DFT results

When the surface reaction CH2CHCHC_ads → CHCHCHC_ads + H_ads on RuAl(110), Al/Ru termination is calculated with rev-vdW-DF2, the C-H distance in the transition state (breaking bond) is 1.52 Å, the magnitude of the transition state's imaginary frequency (rigid slab) is 800 cm-1, the net Bader charge on the adsorbate in the transition state is -1.20 e and the zero-point correction to the forward barrier is -0.15 eV.
We ran rev-vdW-DF2 on the reaction HCOOH* → COOH* + H* on Ru(0001) precovered with 2.9 CH2CHCH2 per nm² (1.02 nm² cell) and found that its C-H distance in the transition state (breaking bond) is 1.39 Å, its magnitude of the transition state's imaginary frequency (rigid slab) is 466 cm-1, its net Bader charge on the adsorbate in the transition state is -0.64 e and its zero-point correction to the forward barrier is -0.12 eV.
When the elementary step CCHCH2CHCCH2CH2CO* + * → CCHCH2CHCCHCH2CO* + H* on Pt(111) is calculated with rev-vdW-DF2, the C-H distance in the transition state (breaking bond) is 1.47 Å, the magnitude of the transition state's imaginary frequency (rigid slab) is 906 cm-1, the net Bader charge on the adsorbate in the transition state is -0.19 e and the zero-point correction to the forward barrier is -0.17 eV.
When the reaction tmm* → CH2C(CH)CH2* + H* on Al-terminated Ni2Al3(10-11) (tmm: trimethylenemethane) is calculated with rev-vdW-DF2, the C-H distance in the transition state (breaking bond) is 1.87 Å, the magnitude of the transition state's imaginary frequency (rigid slab) is 983 cm-1, the net Bader charge on the adsorbate in the transition state is -2.24 e and the zero-point correction to the forward barrier is -0.18 eV.
We ran rev-vdW-DF2 on the reaction Ti(CH3CH(CH3)O)4* → Ti(CH3CH(CH3)O)3(CH3C(CH3)O)* + H* on Si-terminated C54-TiSi2(111) precovered with 8.8 Si per nm² (periodic surface cell of 1.82 square nanometres) (remark: the barrier may be too high, as the path starts above the reactants' lowest state; the search may have missed a lower arrangement of the layer) and found that its C-H distance in the transition state (breaking bond) is 2.21 Å, its magnitude of the transition state's imaginary frequency (rigid slab) is 30 cm-1, its net Bader charge on the adsorbate in the transition state is -0.56 e and its zero-point correction to the forward barrier is -0.18 eV.
When the reaction IrCp(CO)2* + O* → Ir(cyclo[CCHCHCHCH])(CO)2* + OH* on Ir(211) precovered with 7.7 O per nm² (periodic surface cell of 1.82 square nanometres) is calculated with rev-vdW-DF2, the C-H distance in the transition state (breaking bond) is 1.33 Å, the H-O distance in the transition state (forming bond) is 1.27 Å, the magnitude of the transition state's imaginary frequency (rigid slab) is 1238 cm-1, the net Bader charge on the adsorbate in the transition state is -0.43 e and the zero-point correction to the forward barrier is -0.14 eV.
When the reaction Mo(CH2CHCHCH2)3* → Mo(CH2CHCHCH2)2(CH2CHCCH2)* + H* on Mo(110) precovered with 9.1 NH per nm² (1.75 nm² cell) is calculated with rev-vdW-DF2 (remark: the layer has a lower arrangement that the search missed), the C-H distance in the transition state (breaking bond) is 1.55 Å, the magnitude of the transition state's imaginary frequency (rigid slab) is 1113 cm-1, the net Bader charge on the adsorbate in the transition state is -1.28 e and the zero-point correction to the forward barrier is -0.17 eV.
We ran rev-vdW-DF2 on H elimination from adsorbed CH4 to adsorbed CH3 on Si-terminated NbSi2(10-12) already carrying 7.8 CH3/nm² (periodic surface cell of 1.53 square nanometres) (remark: the surface itself rearranges; may include a further rebuilding of the surface) and found that its C-H distance in the transition state (breaking bond) is 1.70 Å, its magnitude of the transition state's imaginary frequency (rigid slab) is 338 cm-1, its net Bader charge on the adsorbate in the transition state is -0.72 e and its zero-point correction to the forward barrier is -0.10 eV.
We ran rev-vdW-DF2 on the elementary step CH2C* → CHC* + H* on the Al/Cu-terminated η2-CuAl(001) surface, with cell axes ordered b < c < a and found that its C-H distance in the transition state (breaking bond) is 1.54 Å, its magnitude of the transition state's imaginary frequency (rigid slab) is 819 cm-1, its net Bader charge on the adsorbate in the transition state is -1.59 e and its zero-point correction to the forward barrier is -0.19 eV.
When the surface reaction CH3CH2CH2_ads → CH3CHCH2_ads + H_ads on CoSi2(110), Co/Si termination is calculated with rev-vdW-DF2, the C-H distance in the transition state (breaking bond) is 1.56 Å, the magnitude of the transition state's imaginary frequency (rigid slab) is 724 cm-1, the net Bader charge on the adsorbate in the transition state is -0.31 e and the zero-point correction to the forward barrier is -0.13 eV.
When the reaction NiCp(NO)* → Ni(cyclo[CCHCHCHCH])(NO)* + H* on Ni/Si-terminated NiSi(111) precovered with 2.6 Si per nm² (periodic surface cell of 1.16 square nanometres) is calculated with rev-vdW-DF2, the C-H distance in the transition state (breaking bond) is 1.59 Å, the magnitude of the transition state's imaginary frequency (rigid slab) is 961 cm-1, the net Bader charge on the adsorbate in the transition state is -2.39 e and the zero-point correction to the forward barrier is -0.19 eV.
When the cleavage of CHCHCHCHC* into CCHCHCHC* and H* on the Al/Cu-terminated (101) surface of θ-phase CuAl2 is calculated with rev-vdW-DF2 (remark: the surface itself rearranges), the C-H distance in the transition state (breaking bond) is 1.65 Å, the magnitude of the transition state's imaginary frequency (rigid slab) is 1029 cm-1, the net Bader charge on the adsorbate in the transition state is -3.34 e and the zero-point correction to the forward barrier is -0.17 eV.